Simulation summary

Calculations on an O atom (bonded to 1 In and 2 Ga at 1.79 to 2.04 Å) in amorphous In-Ga-Zn-O (In:Ga:Zn = 1:3:2) (quenched sample no. 5, free of defects) with HSE06 on r2SCAN geometries (remark: such values missed their lab check; a learned potential made the glass) yield a ¹⁷O quadrupolar coupling constant C_Q of 4.64 MHz.
With LAK on r2SCAN geometries, we obtain for an O atom (bonded to 2 Ga and 1 Zn; 3.89 Å from the defect) at interstitial H (charge -1; as H on metal; nearest metals In at 2.0 Å, In at 2.1 Å, In at 2.3 Å, Zn at 2.8 Å and Ga at 3.4 Å) in amorphous In-Ga-Zn oxide (In:Ga:Zn = 5:1:3) (remark: such values missed their lab check; a learned potential made the glass; usually not the lowest form at this charge) a ¹⁷O quadrupolar coupling constant C_Q of 3.79 MHz.
Calculations on an O atom (bonded to 2 Ga and 1 Zn; 3.37 Å from the defect) at an O vacancy holding one H (charge -1; as H on metal; the missing O was bonded to 1 In and 3 Zn; nearest metals Zn at 1.7 Å, Zn at 1.9 Å, Zn at 2.6 Å, In at 3.1 Å and Ga at 3.3 Å) in InGaZnO₄ (amorphous) with r2SCAN meta-GGA (remark: such values missed their lab check; a learned potential made the glass; metals trap two of the electrons, and in HSE06 such forms are almost never as stable as charge +1) yield a ¹⁷O quadrupolar coupling constant C_Q of 4.81 MHz and a η (EFG) of 0.11.
Calculations on an O atom (bonded to 2 In and 2 Zn at 1.99 to 2.17 Å) in amorphous In-Ga-Zn-O (In:Ga:Zn = 2:1:2) (quenched sample no. 2, free of defects) with r2SCAN meta-GGA (remark: such values missed their lab check; a learned potential made the glass) yield a ¹⁷O quadrupolar coupling constant C_Q of -2.21 MHz and a η (EFG) of 0.36.
With HSE06 on r2SCAN geometries, we obtain for an O atom (bonded to 3 Ga; 2.82 Å from the defect) at interstitial H (charge +1; as a hydroxyl; nearest metals Ga at 2.5 Å, Ga at 2.5 Å, Ga at 2.7 Å, Ga at 3.3 Å and Ga at 3.5 Å) in amorphous indium gallium oxide with an atomic In:Ga ratio of 1:2 (remark: such values missed their lab check; a learned potential made the glass) a ¹⁷O quadrupolar coupling constant C_Q of 4.22 MHz.
Calculations on an O atom (bonded to 1 In and 3 Zn; 3.21 Å from the defect) at an O vacancy holding one H (charge -1; as H on metal; the missing O was bonded to 1 In and 2 Zn; nearest metals Zn at 1.8 Å, Zn at 2.0 Å, In at 2.2 Å, In at 3.2 Å and Zn at 3.3 Å) in amorphous indium zinc oxide with an atomic In:Zn ratio of 1:2 with LAK on r2SCAN geometries (remark: such values missed their lab check; a learned potential made the glass; it may ionize in a larger cell; metals trap two of the electrons, and in HSE06 such forms are almost never as stable as charge +1) yield a ¹⁷O quadrupolar coupling constant C_Q of -2.40 MHz.
Calculations on an O atom (bonded to 1 In and 3 Zn; 3.48 Å from the defect) at an O vacancy holding one H (charge -1; as H on metal; the missing O was bonded to 3 In and 1 Zn; nearest metals In at 1.7 Å, In at 2.1 Å, In at 2.5 Å, In at 2.7 Å and Zn at 3.7 Å) in amorphous In-Ga-Zn oxide (In:Ga:Zn = 3:1:2) with HSE06 on r2SCAN geometries (remark: such values missed their lab check; a learned potential made the glass; it may ionize in a larger cell; metals trap two of the electrons, and in HSE06 such forms are almost never as stable as charge +1) yield a ¹⁷O quadrupolar coupling constant C_Q of 2.50 MHz.
With LAK on r2SCAN geometries, we obtain for an O atom (bonded to 2 Ga and 2 Zn; 3.00 Å from the defect) at an O vacancy (charge 0; the missing O was bonded to 1 In, 2 Ga and 1 Zn; nearest metals Ga at 1.6 Å, Ga at 1.7 Å, Zn at 1.8 Å, In at 2.8 Å and Ga at 3.2 Å) in amorphous In-Ga-Zn oxide (In:Ga:Zn = 1:3:6) (remark: such values missed their lab check; a learned potential made the glass) a ¹⁷O quadrupolar coupling constant C_Q of 2.67 MHz.
Calculations on an O atom (bonded to 3 In; 2.88 Å from the defect) at interstitial H (charge -1; as a hydroxyl; nearest metals In at 2.6 Å, In at 2.7 Å, In at 2.8 Å, In at 2.8 Å and In at 3.1 Å) in In₂O₃ (amorphous) with r2SCAN meta-GGA (remark: such values missed their lab check; a learned potential made the glass; it may ionize in a larger cell; metals trap two of the electrons, and in HSE06 such forms are almost never as stable as charge +1; includes a lasting rearrangement of the glass) yield a ¹⁷O quadrupolar coupling constant C_Q of 5.37 MHz and a η (EFG) of 0.15.
Calculations on an O atom (bonded to 2 Ga and 1 Zn; 3.07 Å from the defect) at interstitial H (charge -1; as H on metal; nearest metals Zn at 1.7 Å, In at 2.1 Å, Zn at 2.3 Å, Ga at 2.6 Å and In at 3.2 Å) in amorphous In-Ga-Zn-O (In:Ga:Zn = 1:1:2) with HSE06 on r2SCAN geometries (remark: such values missed their lab check; a learned potential made the glass; usually not the lowest form at this charge) yield a ¹⁷O quadrupolar coupling constant C_Q of 6.08 MHz.
With r2SCAN meta-GGA, we obtain for an O atom (bonded to 3 In and 1 Zn; 3.52 Å from the defect) at interstitial H (charge +1; as a hydroxyl; nearest metals Zn at 2.4 Å, In at 2.5 Å, Zn at 2.6 Å, In at 2.7 Å and Zn at 2.7 Å) in amorphous indium zinc oxide with an atomic In:Zn ratio of 1:1 (remark: such values missed their lab check; a learned potential made the glass; includes a lasting rearrangement of the glass) a ¹⁷O quadrupolar coupling constant C_Q of -1.66 MHz and a η (EFG) of 0.83.
Calculations on an O atom (bonded to 3 Zn; 2.81 Å from the defect) at an O vacancy holding one H (charge -1; as H on metal; the missing O was bonded to 1 Ga and 3 Zn; nearest metals Zn at 1.5 Å, Zn at 1.6 Å, Zn at 1.8 Å, Zn at 2.0 Å and Zn at 3.3 Å) in amorphous gallium zinc oxide with an atomic Ga:Zn ratio of 1:2 with HSE06 on r2SCAN geometries (remark: such values missed their lab check; a learned potential made the glass; metals trap two of the electrons, and in HSE06 such forms are almost never as stable as charge +1) yield a ¹⁷O quadrupolar coupling constant C_Q of 4.51 MHz.
With HSE06 on r2SCAN geometries, we obtain for an O atom (bonded to 3 Ga; 3.38 Å from the defect) at an O vacancy (charge +2; the missing O was bonded to 1 In and 2 Ga; nearest metals Ga at 2.0 Å, In at 2.4 Å, Ga at 2.5 Å, Ga at 3.4 Å and Ga at 3.7 Å) in amorphous indium gallium oxide with an atomic In:Ga ratio of 1:5 (remark: such values missed their lab check; a learned potential made the glass; the structure isn't a minimum in HSE06; includes a lasting rearrangement of the glass) a ¹⁷O quadrupolar coupling constant C_Q of 6.04 MHz.
With LAK on r2SCAN geometries, we obtain for an O atom (bonded to 3 Ga; 3.94 Å from the defect) at an O vacancy holding one H (charge +1; as H on metal; the missing O was bonded to 3 Ga; nearest metals Ga at 1.7 Å, Ga at 1.8 Å, Ga at 2.2 Å, Ga at 3.5 Å and Ga at 3.5 Å) in amorphous gallium zinc oxide with an atomic Ga:Zn ratio of 5:1 (remark: such values missed their lab check; a learned potential made the glass) a ¹⁷O quadrupolar coupling constant C_Q of 4.56 MHz.
With HSE06 on r2SCAN geometries, we obtain for an O atom (bonded to 2 In and 2 Zn; 3.73 Å from the defect) at an O vacancy (charge 0; the missing O was bonded to 3 In and 1 Zn; nearest metals In at 1.8 Å, In at 2.0 Å, Zn at 2.1 Å, In at 2.6 Å and Ga at 3.3 Å) in amorphous In-Ga-Zn oxide (In:Ga:Zn = 2:1:1) (remark: such values missed their lab check; a learned potential made the glass) a ¹⁷O quadrupolar coupling constant C_Q of -1.64 MHz.
With r2SCAN with semicore states, we obtain for an O atom (bonded to 1 In and 2 Ga at 1.85 to 2.20 Å) in amorphous indium gallium oxide with an atomic In:Ga ratio of 3:1 (quenched sample no. 3, free of defects) (remark: such values missed their lab check; a learned potential made the glass) a ¹⁷O quadrupolar coupling constant C_Q of 4.46 MHz.
With r2SCAN meta-GGA, we obtain for an O atom (bonded to 2 Ga and 1 Zn at 1.86 to 1.96 Å) in amorphous In-Ga-Zn-O (In:Ga:Zn = 1:2:1) (quenched sample no. 3, free of defects) (remark: such values missed their lab check; a learned potential made the glass) a ¹⁷O quadrupolar coupling constant C_Q of 5.04 MHz and a η (EFG) of 0.55.
Calculations on an O atom (bonded to 2 In and 2 Zn; 3.80 Å from the defect) at interstitial H (charge -1; as a hydroxyl; nearest metals Zn at 2.3 Å, Zn at 2.5 Å, Zn at 2.6 Å, In at 2.7 Å and Zn at 3.0 Å) in amorphous indium zinc oxide with an atomic In:Zn ratio of 1:3 with HSE06 on r2SCAN geometries (remark: such values missed their lab check; a learned potential made the glass; it may ionize in a larger cell; metals trap two of the electrons, and in HSE06 such forms are almost never as stable as charge +1) yield a ¹⁷O quadrupolar coupling constant C_Q of 3.39 MHz.
With r2SCAN meta-GGA, we obtain for an O atom (bonded to 1 In and 2 Ga; 2.34 Å from the defect) at interstitial H (charge -1; as a hydroxyl; nearest metals Ga at 2.4 Å, Ga at 2.5 Å, Ga at 2.9 Å, In at 3.1 Å and Ga at 3.3 Å) in amorphous In-Ga-Zn-O (In:Ga:Zn = 1:4:1) (remark: such values missed their lab check; a learned potential made the glass; metals trap two of the electrons, and in HSE06 such forms are almost never as stable as charge +1; the sign means little, as η is near 1) a ¹⁷O quadrupolar coupling constant C_Q of 4.92 MHz and a η (EFG) of 0.90.
Calculations on an O atom (bonded to 1 In and 3 Zn; 2.67 Å from the defect) at an O vacancy holding one H (charge +1; as H on metal; the missing O was bonded to 2 In and 2 Zn; nearest metals In at 1.9 Å, Zn at 1.9 Å, In at 2.4 Å, Zn at 2.4 Å and Zn at 3.7 Å) in amorphous In-Ga-Zn-O (In:Ga:Zn = 2:1:3) with LAK on r2SCAN geometries (remark: such values missed their lab check; a learned potential made the glass) yield a ¹⁷O quadrupolar coupling constant C_Q of -1.67 MHz.
Calculations on an O atom (neighbours Ga at 1.82 Å (which has 4 O), Ga at 1.94 Å (3 O), Ga at 1.96 Å (5 O); 2.8 Å from the defect) at an O vacancy (charge 0; the missing O was bonded to 3 Ga; nearest metals Ga at 1.5 Å, Ga at 1.7 Å, Ga at 2.7 Å, Zn at 3.1 Å and Zn at 3.2 Å) in amorphous gallium zinc oxide with an atomic Ga:Zn ratio of 1:1 with HSE06 on r2SCAN geometries (remark: such values missed their lab check; a learned potential made the glass) yield a ¹⁷O quadrupolar coupling constant C_Q of 6.09 MHz and a η (EFG) of 0.38.
Calculations on an O atom (bonded to 2 Ga and 1 Zn; 3.81 Å from the defect) at interstitial H (charge +1; as a hydroxyl; nearest metals Ga at 2.4 Å, In at 2.5 Å, Zn at 2.8 Å, Ga at 2.9 Å and In at 3.4 Å) in amorphous In-Ga-Zn oxide (In:Ga:Zn = 2:2:1) with LAK on r2SCAN geometries (remark: such values missed their lab check; a learned potential made the glass) yield a ¹⁷O quadrupolar coupling constant C_Q of 4.72 MHz.
With LAK on r2SCAN geometries, we obtain for an O atom (bonded to 2 In and 1 Ga; 3.21 Å from the defect) at an O vacancy (charge +2; the missing O was bonded to 1 In, 1 Ga and 1 Zn; nearest metals Zn at 2.0 Å, Ga at 2.5 Å, In at 2.5 Å, Zn at 3.2 Å and Ga at 3.6 Å) in amorphous In-Ga-Zn-O (In:Ga:Zn = 4:2:3) (remark: such values missed their lab check; a learned potential made the glass) a ¹⁷O quadrupolar coupling constant C_Q of 3.97 MHz.
With HSE06 on r2SCAN geometries, we obtain for an O atom (bonded to 3 In; 2.81 Å from the defect) at an O vacancy (charge 0; the missing O was bonded to 3 In; nearest metals In at 1.5 Å, In at 1.9 Å, In at 2.9 Å, In at 3.5 Å and In at 3.7 Å) in amorphous In-Ga-Zn-O (In:Ga:Zn = 4:1:1) (remark: such values missed their lab check; a learned potential made the glass; the structure isn't a minimum in HSE06) a ¹⁷O quadrupolar coupling constant C_Q of 6.08 MHz.
With r2SCAN meta-GGA, we obtain for an O atom (bonded to 3 In and 1 Ga; 2.76 Å from the defect) at interstitial H (charge +1; as a hydroxyl; nearest metals In at 2.5 Å, In at 2.6 Å, Ga at 2.6 Å, In at 2.6 Å and In at 2.7 Å) in amorphous In-Ga oxide (In:Ga = 2:1) (remark: such values missed their lab check; a learned potential made the glass) a ¹⁷O quadrupolar coupling constant C_Q of 2.04 MHz and a η (EFG) of 0.60.